Calculated properties

Mg2ScNbO6 (R3)
functional: r2SCAN shifted to the HSE06 gap
refractive index at long wavelengths: 2.00
electronic permittivity: 3.99
refractive index at 589 nm: 2.04
birefringence at long wavelengths: 0.056
birefringence at 589 nm: 0.060
Abbe number: 34

AgCSO3F3 (R-3)
functional: r2SCAN+rVV10 shifted to the HSE06 gap
refractive index at long wavelengths: 1.58
electronic permittivity: 2.51
refractive index at 589 nm: 1.60
birefringence at long wavelengths: 0.036
birefringence at 589 nm: 0.035
Abbe number: 60

Mg2MnNbO6 (P1)
functional: r2SCAN+U shifted to the HSE06 gap
refractive index at long wavelengths: 2.11
electronic permittivity: 4.43
refractive index at 589 nm: 2.18
birefringence at long wavelengths: 0.141
birefringence at 589 nm: 0.170
Abbe number: 16

Ba3S4I2 (C2/c)
functional: r2SCAN+rVV10 shifted to the HSE06 gap
refractive index at long wavelengths: 2.11
electronic permittivity: 4.45
refractive index at 589 nm: 2.19
birefringence at long wavelengths: 0.104
birefringence at 589 nm: 0.122
Abbe number: 19

Tl2BiInCl6 (R3)
functional: r2SCAN+rVV10 shifted to the HSE06 gap
refractive index at long wavelengths: 2.15
electronic permittivity: 4.64
refractive index at 589 nm: 2.29
birefringence at long wavelengths: 0.002
birefringence at 589 nm: 0.025
Abbe number: 10

C2H6SeSCl2 (P21)
functional: r2SCAN+rVV10 shifted to the HSE06 gap
refractive index at long wavelengths: 1.96
electronic permittivity: 3.85
refractive index at 589 nm: 2.04
birefringence at long wavelengths: 0.336
birefringence at 589 nm: 0.391
Abbe number: 17

K2TbYTe4 (P2/m)
functional: r2SCAN+rVV10 shifted to the HSE06 gap
refractive index at long wavelengths: 2.49
electronic permittivity: 6.21
refractive index at 589 nm: 2.79
birefringence at long wavelengths: 0.168
birefringence at 589 nm: 0.305
onset of direct absorption at 1 per μm: 2.87 eV

RbPb2LaCl8 (Pmmm)
functional: r2SCAN+rVV10 shifted to the HSE06 gap
refractive index at long wavelengths: 1.93
electronic permittivity: 3.73
refractive index at 589 nm: 1.99
birefringence at long wavelengths: 0.012
birefringence at 589 nm: 0.013
Abbe number: 25

Cu2ZrSe3 (P21/m)
functional: r2SCAN+rVV10 shifted to the HSE06 gap
refractive index at long wavelengths: 3.10
electronic permittivity: 9.58
refractive index at 589 nm: 3.23
birefringence at long wavelengths: 0.555
birefringence at 589 nm: 0.935
onset of direct absorption at 1 per μm: 1.09 eV

FrZnF3 (Pm-3m)
functional: r2SCAN shifted to the HSE06 gap + spin-orbit coupling
refractive index at long wavelengths: 1.66
electronic permittivity: 2.76
refractive index at 589 nm: 1.68
Abbe number: 63
onset of direct absorption at 1 per μm: 5.06 eV
calculated onset above band gap: 0.20 eV

RbKAs2P (Fmmm)
functional: r2SCAN+rVV10 shifted to the HSE06 gap
refractive index at long wavelengths: 2.70
electronic permittivity: 7.29
refractive index at 589 nm: 2.14
birefringence at long wavelengths: 0.920
birefringence at 589 nm: 0.587
onset of direct absorption at 1 per μm: 1.41 eV

HgIF (P21/m)
functional: r2SCAN+rVV10 shifted to the HSE06 gap
refractive index at long wavelengths: 2.28
electronic permittivity: 5.20
refractive index at 589 nm: 2.61
birefringence at long wavelengths: 0.609
birefringence at 589 nm: 1.070
onset of direct absorption at 1 per μm: 2.02 eV

(NH4)3(HSO4)(SO4) (C2)
functional: r2SCAN+rVV10 shifted to the HSE06 gap
refractive index at long wavelengths: 1.54
electronic permittivity: 2.36
refractive index at 589 nm: 1.54
birefringence at long wavelengths: 0.016
birefringence at 589 nm: 0.016
Abbe number: 86
measured: (NH4)3(HSO4)(SO4) (letovicite, C2/c): refractive index = 1.526 (single crystal, at 589 nm, single listed index)

Sr2TeAt2 (P-3m1)
functional: r2SCAN shifted to the HSE06 gap + spin-orbit coupling
refractive index at long wavelengths: 2.17
electronic permittivity: 4.73
refractive index at 589 nm: 2.32
birefringence at long wavelengths: 0.004
birefringence at 589 nm: 0.005
Abbe number: 10

K2PbHfTe4 (P2/m)
functional: r2SCAN shifted to the HSE06 gap + spin-orbit coupling
refractive index at long wavelengths: 3.09
electronic permittivity: 9.52
refractive index at 589 nm: 4.10
birefringence at long wavelengths: 0.661
birefringence at 589 nm: 2.394
onset of direct absorption at 1 per μm: 1.09 eV

CaAg(SO4)2 (P-1)
functional: r2SCAN shifted to the HSE06 gap
refractive index at long wavelengths: 1.89
electronic permittivity: 3.59
refractive index at 589 nm: 2.53
birefringence at long wavelengths: 0.461
birefringence at 589 nm: 1.727
onset of direct absorption at 1 per μm: 2.21 eV

Sm3BeCrS7 (P63)
functional: r2SCAN shifted to the HSE06 gap
refractive index at long wavelengths: 2.63
electronic permittivity: 6.91
refractive index at 589 nm: 2.94
birefringence at long wavelengths: 0.050
birefringence at 589 nm: 0.135
onset of direct absorption at 1 per μm: 2.16 eV

Ba3H5I (Cmcm)
functional: r2SCAN shifted to the HSE06 gap
refractive index at long wavelengths: 2.00
electronic permittivity: 4.00
refractive index at 589 nm: 2.08
birefringence at long wavelengths: 0.010
birefringence at 589 nm: 0.016
Abbe number: 18

CsCrSnSe4 (Pm)
functional: r2SCAN+rVV10 shifted to the HSE06 gap
refractive index at long wavelengths: 2.65
electronic permittivity: 7.04
refractive index at 589 nm: 2.96
birefringence at long wavelengths: 0.356
birefringence at 589 nm: 0.426
onset of direct absorption at 1 per μm: 1.56 eV

Tl4WF7 (C2/m)
functional: r2SCAN+U shifted to the HSE06 gap
refractive index at long wavelengths: 1.95
electronic permittivity: 3.79
refractive index at 589 nm: 2.06
birefringence at long wavelengths: 0.096
birefringence at 589 nm: 0.130
onset of direct absorption at 1 per μm: 2.38 eV

Na6TiCl8 (R-3m)
functional: r2SCAN+U shifted to the HSE06 gap
refractive index at long wavelengths: 1.61
electronic permittivity: 2.60
refractive index at 589 nm: 1.63
Abbe number: 44
onset of direct absorption at 1 per μm: 5.86 eV
calculated onset above band gap: 2.95 eV

C2H7N3S (P21/c)
functional: r2SCAN+rVV10 shifted to the HSE06 gap
refractive index at long wavelengths: 1.78
electronic permittivity: 3.15
refractive index at 589 nm: 1.81
birefringence at long wavelengths: 0.233
birefringence at 589 nm: 0.259
Abbe number: 29

K2PrCl5 (Pnma)
functional: r2SCAN+rVV10 shifted to the HSE06 gap
refractive index at long wavelengths: 1.73
electronic permittivity: 2.99
refractive index at 589 nm: 1.76
birefringence at long wavelengths: 0.012
birefringence at 589 nm: 0.013
Abbe number: 42

BaSe3 (Cmcm)
functional: r2SCAN+rVV10 shifted to the HSE06 gap
refractive index at long wavelengths: 2.45
electronic permittivity: 5.99
refractive index at 589 nm: 2.48
birefringence at long wavelengths: 0.269
birefringence at 589 nm: 0.579
onset of direct absorption at 1 per μm: 0.93 eV

CsAg2AlF6 (R-3)
functional: r2SCAN shifted to the HSE06 gap
refractive index at long wavelengths: 1.54
electronic permittivity: 2.36
refractive index at 589 nm: 1.55
birefringence at long wavelengths: 0.005
birefringence at 589 nm: 0.005
Abbe number: 68

C10H7NS (P-1)
functional: r2SCAN+rVV10 shifted to the HSE06 gap
refractive index at long wavelengths: 1.88
electronic permittivity: 3.52
refractive index at 589 nm: 1.95
birefringence at long wavelengths: 0.507
birefringence at 589 nm: 0.586
Abbe number: 16

Rb5AuO2Se (P4/mmm)
functional: r2SCAN+rVV10 shifted to the HSE06 gap
refractive index at long wavelengths: 1.78
electronic permittivity: 3.19
refractive index at 589 nm: 1.85
birefringence at long wavelengths: 0.099
birefringence at 589 nm: 0.132
onset of direct absorption at 1 per μm: 2.97 eV

K3SrNi2F9 (P-3m1)
functional: r2SCAN+U shifted to the HSE06 gap
refractive index at long wavelengths: 1.46
electronic permittivity: 2.14
refractive index at 589 nm: 1.47
birefringence at long wavelengths: 0.009
birefringence at 589 nm: 0.010
Abbe number: 80

Cd2Si2As3P (C2)
functional: r2SCAN shifted to the HSE06 gap
refractive index at long wavelengths: 3.21
electronic permittivity: 10.3
refractive index at 589 nm: 3.81
birefringence at long wavelengths: 0.035
birefringence at 589 nm: 0.033
onset of direct absorption at 1 per μm: 2.00 eV

K2Ba3Br8 (Cmmm)
functional: r2SCAN+rVV10 shifted to the HSE06 gap
refractive index at long wavelengths: 1.74
electronic permittivity: 3.03
refractive index at 589 nm: 1.77
birefringence at long wavelengths: 0.013
birefringence at 589 nm: 0.015
Abbe number: 34

LiBH4·H2O (P21/c)
functional: r2SCAN+rVV10 shifted to the HSE06 gap
refractive index at long wavelengths: 1.48
electronic permittivity: 2.19
refractive index at 589 nm: 1.49
birefringence at long wavelengths: 0.039
birefringence at 589 nm: 0.040
Abbe number: 55

NdFe3(BO3)4 (R32)
functional: r2SCAN+U shifted to the HSE06 gap
refractive index at long wavelengths: 1.93
electronic permittivity: 3.71
refractive index at 589 nm: 1.98
birefringence at long wavelengths: 0.081
birefringence at 589 nm: 0.090
Abbe number: 22